Q: What does HSE06//r²SCAN+rVV10 give for the reaction O(surface) + H2S(g) → S(surface) + H2O(g) on initially bare α-MoO3(010), after replacing 5.4 O per nm² by S (1.29 nm² surface cell) (remark: not checked against measurements; the slab may be too thin)?
A: The mean energy change of the reaction on going from zero to this coverage is -0.05 eV and the mean reaction energy between 3.1 nm⁻² and this coverage is -0.04 eV.

Task: estimate the RPBE on r²SCAN geometries result for yttrium impurity atoms dissolved in RuTi (space group No. 221) (chemical-potential range limited by precipitation of the pure elements or by vacancies forming spontaneously, without other compounds as competing phases) (remark: the same calculation in r2SCAN missed its lab check; this route is in doubt).
Answer: equilibrium activation energy Q for diffusion via Ti vacancies in the Ru-rich limit, measured from its lowest-energy site 4.16 eV and activation energy for Ti-vacancy-mediated diffusion at equilibrium under Ti-rich conditions, referenced to the most stable site 5.64 eV

Task: estimate the DFT-r2SCAN result for H_i near the a-HfO$_{2}$/a-SiO$_{2}$ interface (0.8 Å inside a-HfO$_{2}$ from interface 1, coordinated by 1 O (q = +1) or 2 Hf (q = -1), E$_{F}$ = E$_{V}$ of a-HfO$_{2}$, H$_{2}$ molecule reference) (remark: one site in one model; the H stays a proton, with its electrons on the stack's own atoms; not checked against measurements).
Answer: formation energy, charge state 0 1.91 eV

Task: estimate the PBEsol ΔSCF on r²SCAN+rVV10 geometries result for a surface Al atom (bonded to F and 4 O, and to O of the adsorbate; 1.8 Å below the adsorbate-free surface's top heavy atom) beside intact adsorbed W(CO)6 on amorphous Al$_{2}$O$_{3}$ with 7.2 F atoms/nm² (at a coverage of 0.90/nm²) (remark: its lab check passed, but had no case like this; one small patch, and a learned potential made the glass; the surface is metastable, as it has a lower form).
Answer: Al 2p3/2 binding energy shift relative to the substrate peak 0.68 eV

Task: estimate the DFT-r2SCAN result for CuAl$_{2}$ (101) (space group No. 140) (C16-type, slab thickness 18.7 Å, 1×1 surface cell, atoms relaxed, interplanar spacing at the cut 1.20 Å, Al termination on both faces, Cu site at depth 0.26 Å from the outermost atom).
Answer: outward displacement from the ideal bulk position -0.06 angstrom, lateral atomic relaxation from the bulk-truncated position 0.11 angstrom, partial charge from Bader analysis -1.74 e and shortest copper-aluminum distance 2.436 angstrom

Task: estimate the PBEsol on HSE06 geometries result for Al on Zr's site next to C on O's site in HfZrO4 (space group Pc) (polar orthorhombic phase, Hf and Zr in alternate (001) planes, charge 0, spin 1/2, on the O site with 1 Hf and 2 Zr at a mean 2.11 Å, about C1 symmetry, nucleus: O with 1 Zr at 2.03 Å and 2 Hf at 2.04 to 2.12 Å, 3.07 Å from the atom with the most spin).
Answer: a$_{iso}$(¹⁷O) -9.82 MHz, anisotropic ¹⁷O hyperfine coupling constant b (A∥ = a + 2b) -1.90 MHz and spin density integrated over the atom's Voronoi cell 0.017 electrons

Task: estimate the HSE06 on r²SCAN geometries result for an O atom (bonded to 2 Ga and 1 Zn; 3.69 Å from the defect) at interstitial H (charge +1; as a hydroxyl; nearest metals Ga at 2.2 Å, Ga at 2.4 Å, Zn at 2.5 Å, Zn at 2.7 Å and Zn at 2.9 Å) in amorphous Ga-Zn mixed oxide with a molar Ga-to-Zn ratio of 1:2 (remark: such values missed their lab check; a learned potential made the glass).
Answer: NQCC C_Q for ¹⁷O 4.77 MHz

Task: estimate the LAK on r²SCAN geometries result for an In atom (bonded to 5 O; 3.51 Å from the defect) at interstitial H (charge +1; as a hydroxyl; nearest metals Zn at 2.5 Å, In at 2.6 Å, In at 2.6 Å, In at 3.0 Å and Zn at 3.2 Å) in amorphous In-Zn mixed oxide with a molar In-to-Zn ratio of 5:1 (remark: such values missed their lab check, which had only other elements; a learned potential made the glass).
Answer: ¹¹⁵In C_Q 115 MHz